the electron-attachment-induced cleavage of vapor-phase Si3H8 into neutral SiH(SiH3)2 and the atomic hydrogen anion was studied in B2GP-PLYP-D3(BJ)//ωB97X-D3(BJ) (remark: not checked against measurements), where its thermochemical threshold energy at 0 K equals 3.07 eV.

Cu(N2)⁻ formation by electron attachment to gas-phase CuCl(N2) with loss of a neutral chlorine atom was studied in PBE0-D3(BJ)//ωB97X-D3(BJ) (remark: not checked against measurements), where its thermochemical threshold energy at 0 K equals 3.61 eV.

Within B2GP-PLYP-D3(BJ)//ωB97X-D3(BJ), the gas-phase electron-impact dissociative ionization e + RuBr(CO)4 → RuBr(CO)3⁺ + CO + 2e (remark: not checked against measurements) is found to have a thermochemical threshold energy at 0 K of 9.18 eV.

Within ωB97M-V//ωB97X-D3(BJ), the gas-phase ion-pair formation e⁻ + RhCp(PMe3) → RhCp⁻ + PMe3⁺ + e⁻ (remark: not checked against measurements; a ground state's spin is unsure) is found to have a thermochemical threshold energy at 0 K of 9.11 eV.